In the lab, TiN (Fm-3m) shows a work function of 3.75 eV. Calculations on the (001) surface of rock-salt TiN (space group Fm-3m) (4.2 Å film) with r2SCAN yield a work function of 2.59 eV. Calculations on a W dopant on a Mo site (W_Mo) (next to 4 S and 2 Se) in Mo2S3Se (space group No. 2) (1-in-8 replacement) with PBEsol (remark: doubtful: it includes the strain energy of another functional's geometry) yield a substitution energy of 0.20 eV. With PBE0@PBE, we obtain for the (100) surface of ZnCl2 (space group Pna21) (9.6 Å film) a calculated smallest direct gap of 5.547 eV. Calculations on a (0001) film of Al2O3 (about 9 Å thick, with In for the outermost Al) with SCAN yield an ionization potential of 4.67 eV. With HSE06@PBE, we obtain for the neutral O self-interstitial (O_i) in SnGe2SiO8 (space group No. 12) (36-atom simulation cell) a calculated widest gap near the Fermi level of 3.969 eV and a calculated gap between filled and empty levels of 3.969 eV. As measured, bulk ZnSe0.5Te0.5 (alloy, F-43m) has a band gap of 2.3 eV. With r2SCAN, we obtain for the (11-20) surface of Zn2SeTe (space group P3m1) (6.3 Å film) a calculated smallest direct gap of 2.595 eV. Calculations on L12 PdCu3(111) (6.4 Å slab) with PW91 (remark: doubtful) yield a density of states within about 0.2 eV of the Fermi level of 0.357 states/eV per atom. With PBE0, we obtain for a S dopant on a Cl site (S_Cl) in cubic antiperovskite Na3OCl (1-in-8 replacement) (remark: doubtful: the k-mesh, or the interpolation on it, may be too coarse) a calculated widest gap near the Fermi level of 3.143 eV and a calculated gap between filled and empty levels of 1.154 eV. Calculations on MoCoSi(110) (space group No. 216) (9.7 Å slab) with PBEsol yield a largest spin moment on one atom of 0.001 μB. With PBE, we obtain for ZrTiNi8As4 (space group No. 65) (remark: doubtful: it includes the strain energy of another functional's geometry) an energy of mixing from ZrNi4As2 and TiNi4As2 in the P42/mnm structure of -1.750 meV/atom. Calculations on ZrTiB4 (space group Immm) with r2SCAN yield a calculated band gap of 0.00 eV. With PBEsol, we obtain for a Cl dopant on a C site (Cl_C) in Zr2InC MAX phase (1-in-8 replacement) a substitution energy of 0.97 eV. Calculations on Cd3ZnTe4 (space group No. 38) with Stillinger-Weber (force field) yield a volume of 32.5 Å³ per atom. Calculations on a neutral Al-on-As antisite in Al2AsP (space group P-4m2) (32-atom cell) with rSCAN yield a net spin moment of the cell of 2 μB and a largest spin moment on one atom of 0.182 μB. Calculations on delafossite copper indium oxide(11-20) (space group No. 166) (8.4 Å slab) with PBE+D3 yield an electron affinity of 4.49 eV. Calculations on wurtzite boron phosphide(10-10) (8.3 Å slab) with PBE+D3(BJ) (remark: doubtful: it includes the strain energy of another functional's geometry) yield a surface energy of 1.91 J/m².